DFT results

Formula & System & Functional & Remark & A_iso(⁶⁹Ga) [MHz] & Smallest-magnitude principal value of the ⁶⁹Ga hyperfine tensor [MHz] & ⁶⁹Ga hyperfine tensor eigenvalue of second-largest magnitude [MHz] & Principal value of A(⁶⁹Ga) with the largest magnitude [MHz] \\
\hline
a-InGaZnO4 (low density, 4.75 g/cc) & Ga atom (neighbours O at 1.84, 1.85, 1.89 and 2.02 Å; nearest metal Zn at 2.78 Å; 2.25 Å from the defect) at an O vacancy with one H 4.1 Å away (charge 0; as H on metal; the missing O was bonded to 1 In and 2 Ga; the metals nearest to the vacant site are In at 1.7 Å, Ga at 2.3 Å, Zn at 2.3 Å, Zn at 3.8 Å and Ga at 3.8 Å) & r²SCAN & not checked against measurements; a learned potential made the glass; this method's Ga and In couplings were 30 to 70% too small in two measured radicals; the isotropic part lacks core polarization; this form is never the stable one in HSE06 & 38.2 & 21.9 & 23.9 & 68.9 \\